First-principles data

Zn2VN3 in Cmc21; strained cells' levels (r2SCAN, without spin-orbit coupling); valence-band deformation potential 1.1 eV